First-principles data

1. Li2TiF6 [P-31m, No. 162]: vdW-DF2 bulk modulus B 65 GPa
2. Ge5SSeTe3 [Cm, No. 8], (001) in-plane biaxial strain of -2%: HISS+SOC volume 25 Å³ per atom
3. MnZn3Te4 [P-42m, No. 111]: PBEsol+SOC largest local magnetic moment (spin contribution) 4.190 μB, maximum absolute m_orb over all atomic sites 0.033 μB
4. Pt5Se6Te4 [P3m1, No. 156], uniaxially strained by +2.25% along [11-20]: vdW-DF3-opt2 average DOS within approximately ±0.4 eV of the Fermi level 0.345 states/eV per atom
5. ZrW2N3 [R32, No. 155]: PET-MAD-S 1.6 (machine-learned potential) (remark: without LO-TO splitting) highest phonon wavenumber at q = 0 (without LO–TO splitting) 607 cm^-1
6. CaLuS2 [R-3m, No. 166]: rev-vdW-DF2 volume 21 Å³ per atom
7. anti-K2NiF4-type Ca4Bi2O, [100], [001] shear strain component = +3%: DFT-LDA calculated direct band gap 1.005 eV
8. Sc2HfC2 [Immm, No. 71]: HSE06 hybrid DFT formation energy per atom -0.7 eV atom⁻¹
9. BiInS3 [P21/m, No. 11], (010) in-plane biaxial strain of +0.8%: PET-OMat-S (machine-learned potential) volume 27 Å³ per atom
10. Ti3Si [Pm-3m, No. 221]: rSCAN (remark: doubtful) average Fermi velocity 2.221 10⁵ m/s
11. In4BN2Sb3 [R3m, No. 160]: PET-OMat-S (machine-learned potential) (remark: without LO-TO splitting) highest phonon wavenumber at q = 0 (without LO–TO splitting) 1080 cm^-1
12. Al2SnTe [I-42d]: DFT (PBEsol) lowest ω_opt(Γ) (< 0 if imaginary) 53.26 cm^-1
13. Ni2B [I4/mcm, No. 140], under 6 GPa pressure: r2SCAN meta-GGA calculated Eg 0.0 eV [experimental value: Ni2B (I4/mcm) at ambient pressure: band gap 0 eV (metallic, no gap)]
14. LuGaSe2 [R-3m, No. 166]: r2SCAN meta-GGA formation energy per atom -1.4 eV atom⁻¹
15. HfTi2Zn3 [P4/mmm, No. 123]: PET-OMat-S (machine-learned potential) (remark: without LO-TO splitting) highest phonon wavenumber at q = 0 (without LO–TO splitting) 240 cm^-1
16. Ba2SiS4 [Ama2], on the lattice of Sr2SiS4: DFT (PBEsol) (remark: without LO-TO splitting) highest phonon wavenumber at q = 0 (without LO–TO splitting) 534 cm^-1
17. CdPtSn2O6 [Cmmm], at 1.5 GPa: OFR2 calculated Eg 0.0 eV
18. wolframite-type ScTaO4, uniaxially strained by +1% along [100]: PET-OMat-S+D3(BJ) (machine-learned potential) strain energy 0.582 meV/atom, stress along the uniaxial loading direction (positive for tension) 1.609 GPa
19. Gd3InO [P-4m2, No. 115]: SevenNet-l3i5 (machine-learned potential) shear modulus (VRH average) 34.49 GPa, polycrystalline Young's modulus (Hill) 89.19 GPa, highest zone-center phonon frequency of the computed cell 256.2 cm^-1, Hill-averaged Poisson ratio 0.293, vL (polycrystal) 3.665 km/s, isotropic aggregate VS 1.983 km/s
20. YAl2 [P6/mmm, No. 191], (0001) in-plane biaxial strain of -1%: TPSS average DOS within approximately ±0.2 eV of the Fermi level 0.405 states/eV per atom, average Fermi velocity 5.926 10⁵ m/s, mean biaxial stress (tension positive) -1.631 GPa
21. YCoAl2 [Cmcm, No. 63]: HISS average DOS within approximately ±0.2 eV of the Fermi level 0.477 states/eV per atom
22. TiRuGa [P-62m]: HSE06 hybrid DFT calculated Eg 0.0 eV
23. LaAgPt2Zn2 [Cccm, No. 66]: HSE06 hybrid DFT average DOS within approximately ±0.4 eV of the Fermi level 0.369 states/eV per atom
24. IrGe [P63/mmc]: PET-OMAD-S (machine-learned potential) (remark: without LO-TO splitting) highest phonon wavenumber at q = 0 (without LO–TO splitting) 227 cm^-1
25. ZrSc [Pmma, No. 51], 1/1 superlattice: HISS average DOS within approximately ±0.4 eV of the Fermi level 0.892 states/eV per atom
26. Cd2Al2O5 [Ima2, No. 46], lattice fixed to that of Ca2Al2O5: DD-r2SCANH calculated Eg 3.5 eV
27. cubic spinel Zn2GeO4: DFT (PBEsol) ⟨ε∞⟩ 4.679, directionally averaged long-wavelength refractive index 2.163, Δn (ne − no) 0.000 [experimental value: Zn2GeO4 (hexagonal, R-3): refractive index 1.769 (at 589 nm, in the basal plane)]
28. Cd3ZnO4 [P-43m]: PET-MAD-S 1.6 (machine-learned potential) average lattice thermal conductivity at 300 K 11.14 W/m·K, average κL at 300 K (isotopically pure) 11.55 W/m·K
29. Au3ZnAl2 [P4/mmm, No. 123]: DFT (PBEsol) (remark: without LO-TO splitting) highest phonon wavenumber at q = 0 (without LO–TO splitting) 270 cm^-1
30. Fr2CuAgO4 [Amm2, No. 38], uniaxially strained by +3% along [100]: DFT (PBEsol) volume 24 Å³ per atom
31. In3Al2N3P2 [Cm]: PET-OMAD-S (machine-learned potential) volume 17 Å³ per atom
32. Ba4H4At3I [I4mm]: DD-r2SCANH calculated Eg 4.4 eV